Simulation summary

| crystal | system | theory | remark | d_min(Ti–O) [Å] | length of the longest titanium–oxygen bond [Å] |
|---|---|---|---|---|---|
| hydroxylated anatase TiO2(001), with 4.7 terminal OH per nm² | surface Ti atom (bonded to 6 O; 1.5 Å below the adsorbate-free surface's top heavy atom) beside intact adsorbed BuPO3H2, coverage 0.78 per nm² | r2SCAN+rVV10 | the real surface's full reconstruction is left out | 1.70 | 2.59 |